First-principles data

According to hybrid DFT (HSE06), LiAlCl4 (space group P21/c) has a calculated Eg of 7.08 eV.